First-principles data

## beta-Si3N4 [P63/m], Zn on Si's site, charge -1, spin 1/2, about Cs symmetry, nucleus: N with 3 Si at 1.73 to 1.77 Å, 2.85 Å from the atom with the most spin, mean of 2 alike
HSE06 hybrid DFT results
principal ¹⁴N hyperfine value (smallest in size): 0.85 MHz
principal ¹⁴N hyperfine value (middle in size): 0.86 MHz
principal ¹⁴N hyperfine value (largest in size): 13.2 MHz
core-polarization part of the isotropic ¹⁴N hyperfine coupling: -3.96 MHz